Calculated properties

* HfZrNi₄Ga₂ (P6̄m2, #187): r2SCAN meta-GGA electrons per atom (filled shells, Hf 5d) 3.0, band centre from the Fermi level (filled shells, Hf 5d) -2.59 eV, electrons per atom (filled shells, Zr 4d) 3.1, band centre from the Fermi level (filled shells, Zr 4d) -2.38 eV, electrons per atom (filled shells, Ni 3d) 8.8, band centre from the Fermi level (filled shells, Ni 3d) -2.09 eV